Within transition-state theory on rev-vdW-DF2//r²SCAN+rVV10, the reaction C4H10O3P* + H* → BuPO3H2 at a full inhibitor layer of butylphosphonic acid (bound by BuPO3H2 + OH* → PC4H10O3* + H2O; 3.3 per nm²) on amorphous HfO2 with 6.7×10¹⁴ OH/cm² (1.19 nm² cell) (remark: r2SCAN+rVV10 missed its lab check on layers' densities and losses; an unconfirmed saddle; one patch of a glass that a learned potential made; other bonds change too; with estimated vibrations) is found to have an Arrhenius activation energy E_a,f of the forward step, T = 250 °C of 0.66 eV and a log10 of the forward reaction rate constant in s⁻¹, T = 250 °C of 7.5.
Within transition-state theory on r²SCAN+rVV10, the reaction C4H9* → C4H8 + H* at a full inhibitor layer of butanethiol (bound by BuSH → C4H9* + S* + ½ H2; 2.7 per nm²) on clean W(110) (1.48 nm² cell) (remark: this method missed its lab check on layers' densities and losses) is found to have an Arrhenius activation energy E_a,f of the forward step, T = 250 °C of 0.18 eV, a forward log10 A (A in s⁻¹, 250 °C) of 13.3, a log10 of the forward reaction rate constant in s⁻¹, T = 250 °C of 11.5, a log10 of the back-reaction rate constant in s⁻¹ at 250 °C of 10.7, an Arrhenius desorption energy E_des of the gaseous product, T = 250 °C of 1.28 eV and a log10 A (s⁻¹) for desorption of the gaseous product at 250 °C of 18.4.
Within transition-state theory on r²SCAN+rVV10, the reaction C6H4N3* + H* → benzotriazole at a full inhibitor layer of benzotriazole (bound by benzotriazole + OH* → C6H4N3* + H2O; 2.1 per nm²) on amorphous SiO2 with 4.1×10¹⁴ OH/cm² (1.45 nm² cell) (remark: this method missed its lab check on layers' densities and losses; one patch of a glass that a learned potential made; the saddle covers only part of the step; the slab has a lower form) is found to have an Arrhenius activation energy E_a,f of the forward step, T = 250 °C of 1.72 eV, a forward log10 A (A in s⁻¹, 250 °C) of 12.8 and a log10 of the forward reaction rate constant in s⁻¹, T = 250 °C of -3.8.
Within transition-state theory on r²SCAN+rVV10, the reaction C2H5S* → C2H5* + S* at a full inhibitor layer of diethyl sulfide (bound by Et2S → C2H5S* + C2H5*; 2.6 per nm²) on clean Mo(110) (1.54 nm² cell) (remark: this method missed its lab check on layers' densities and losses; other bonds change too; the reference surface relaxed to a lower form) is found to have an Arrhenius activation energy E_a,f of the forward step, T = 250 °C of 0.52 eV, a forward log10 A (A in s⁻¹, 250 °C) of 13.4, a log10 of the forward reaction rate constant in s⁻¹, T = 250 °C of 8.4 and a log10 of the forward turnover frequency in s⁻¹ at 250 °C, neglecting the reverse reaction of 8.4.
The reaction CH3O3S* → CH3* + O3S* at a full inhibitor layer of methanesulfonic acid (bound by MeSO3H → CH3SO3* + ½ H2; 5.7 per nm²) on bare Ru(0001) (1.57 nm² cell) was studied in transition-state theory on r²SCAN+rVV10 (remark: this method missed its lab check on layers' densities and losses), where its Arrhenius activation energy E_a,f of the forward step, T = 250 °C equals 1.48 eV, its forward log10 A (A in s⁻¹, 250 °C) equals 15.0, its log10 of the forward reaction rate constant in s⁻¹, T = 250 °C equals 0.7 and its log10 of the forward turnover frequency in s⁻¹ at 250 °C, neglecting the reverse reaction equals 0.7.
The reaction C6H5O* + H* → phenol at a full inhibitor layer of phenol (bound by phenol + OH* → C6H5O* + H2O; 3.6 per nm²) on amorphous Al2O3 with 7.2×10¹⁴ OH/cm² (1.11 nm² cell) was studied in transition-state theory on optB88-vdW//r²SCAN+rVV10 (remark: r2SCAN+rVV10 missed its lab check on layers' densities and losses; one patch of a glass that a learned potential made; the slab has a lower form), where its Arrhenius activation energy E_a,f of the forward step, T = 250 °C equals 0.39 eV, its log10 of the forward reaction rate constant in s⁻¹, T = 250 °C equals 8.8, its log10 of the back-reaction rate constant in s⁻¹ at 250 °C equals 10.4, its Arrhenius desorption energy E_des of the gaseous product, T = 250 °C equals 0.90 eV and its 250 °C desorption rate constant of the gaseous product, as log10(k/s⁻¹) equals 8.9.
The reaction C4H12NOSi* + H* → C4H13NOSi at a full inhibitor layer of bis(dimethylamino)dimethylsilane (bound by SiMe2(NMe2)2 + H* → SiC4H12N* + C2H7N; 2.0 per nm²) on β-Si3N4(0001) with 6.0 × 10¹⁴ cm⁻² OH and 6.0 × 10¹⁴ cm⁻² NH (1.50 nm² cell) was studied in transition-state theory on optB88-vdW//r²SCAN+rVV10 (remark: r2SCAN+rVV10 missed its lab check on layers' densities and losses; the products lie above the transition state; the slab has a lower form), where its Arrhenius activation energy E_a,f of the forward step, T = 250 °C equals 2.54 eV and its log10 of the forward reaction rate constant in s⁻¹, T = 250 °C equals -13.3.
The reaction C4H9S* → C4H8 + S* + H* at a full inhibitor layer of butanethiol (bound by BuSH + OH* → C4H9S* + H2O; 4.1 per nm²) on amorphous WO3 slab with a surface OH density of 4.1 per nm², modeling the native oxide on tungsten (1.46 nm² cell) was studied in transition-state theory on ωB97M-V//r²SCAN+rVV10 (remark: r2SCAN+rVV10 missed its lab check on layers' densities and losses; one patch of a glass that a learned potential made), where its Arrhenius activation energy E_a,f of the forward step, T = 250 °C equals 2.09 eV, its log10 of the forward reaction rate constant in s⁻¹, T = 250 °C equals -7.4, its log10 of the back-reaction rate constant in s⁻¹ at 250 °C equals 0.4, its Arrhenius desorption energy E_des of the gaseous product, T = 250 °C equals 0.47 eV and its 250 °C desorption rate constant of the gaseous product, as log10(k/s⁻¹) equals 12.2.
Within transition-state theory on r²SCAN+rVV10, the reaction C5H7O2* + H* → Hacac at a full inhibitor layer of acetylacetone (enol) (bound by Hacac + OH* → C5H7O2* + H2O; 3.0 per nm²) on hydroxylated monoclinic ZrO2(-111), with 4.5 bridging OH per nm² (1.33 nm² cell) (remark: this method missed its lab check on layers' densities and losses; a higher saddle may lie on the way; from a constrained structure, not a true saddle; with estimated vibrations) is found to have an Arrhenius activation energy E_a,f of the forward step, T = 250 °C of 2.93 eV, a forward log10 A (A in s⁻¹, 250 °C) of 13.5 and a log10 of the forward reaction rate constant in s⁻¹, T = 250 °C of -14.8.
Within transition-state theory on optB88-vdW//r²SCAN+rVV10, the reaction C2F3O2* → CF3* + CO2 at a full inhibitor layer of CF3COOH (bound by CF3COOH → C2O2F3* + ½ H2; 6.1 per nm²) on bare Cu(111) (1.48 nm² cell) (remark: r2SCAN+rVV10 missed its lab check on layers' densities and losses; other bonds change too; with estimated vibrations) is found to have an Arrhenius activation energy E_a,f of the forward step, T = 250 °C of 2.65 eV, a log10 of the forward reaction rate constant in s⁻¹, T = 250 °C of -12.4 and a log10 of the back-reaction rate constant in s⁻¹ at 250 °C of 7.1.
Within transition-state theory on r²SCAN+rVV10, the reaction C4H9S* → C4H8 + S* + H* at a full inhibitor layer of butanethiol (bound by BuSH + OH* → C4H9S* + H2O; 3.1 per nm²) on amorphous Ta2O5 with 4.7×10¹⁴ OH/cm² (1.27 nm² cell) (remark: this method missed its lab check on layers' densities and losses; one patch of a glass that a learned potential made; the slab has a lower form) is found to have an Arrhenius activation energy E_a,f of the forward step, T = 250 °C of 1.80 eV, a forward log10 A (A in s⁻¹, 250 °C) of 13.1, a log10 of the forward reaction rate constant in s⁻¹, T = 250 °C of -4.2, a log10 of the back-reaction rate constant in s⁻¹ at 250 °C of 8.0, an Arrhenius desorption energy E_des of the gaseous product, T = 250 °C of 0.41 eV and a log10 A (s⁻¹) for desorption of the gaseous product at 250 °C of 16.3.
The reaction C5H13O3Si* + H* → C5H14O3Si at a full inhibitor layer of trimethoxy(propyl)silane (bound by Si(nPr)(OMe)3 + H* → SiC5H13O2* + CH4O; 2.0 per nm²) on amorphous TiO2 with 4.1 OH per nm² (1.46 nm² cell) was studied in transition-state theory on ωB97M-V//r²SCAN+rVV10 (remark: r2SCAN+rVV10 missed its lab check on layers' densities and losses; one patch of a glass that a learned potential made; with estimated vibrations), where its Arrhenius activation energy E_a,f of the forward step, T = 250 °C equals 0.85 eV, its log10 of the forward reaction rate constant in s⁻¹, T = 250 °C equals 5.0, its log10 of the back-reaction rate constant in s⁻¹ at 250 °C equals 12.8, its Arrhenius desorption energy E_des of the gaseous product, T = 250 °C equals 1.99 eV and its 250 °C desorption rate constant of the gaseous product, as log10(k/s⁻¹) equals 1.0.
Within transition-state theory on HSE06-D3(BJ)//r²SCAN+rVV10, the reaction C5H7O2* + H* → Hacac at a full inhibitor layer of acetylacetone (enol) (bound by Hacac + OH* → C5H7O2* + H2O; 2.8 per nm²) on Cu2O(100) with 5.6 bridging OH per nm² (a model of copper's native oxide) (1.43 nm² cell) (remark: r2SCAN+rVV10 missed its lab check on layers' densities and losses; the saddle may be that of another motion) is found to have an Arrhenius activation energy E_a,f of the forward step, T = 250 °C of 2.36 eV, a log10 of the forward reaction rate constant in s⁻¹, T = 250 °C of -9.6 and a log10 of the back-reaction rate constant in s⁻¹ at 250 °C of 11.7.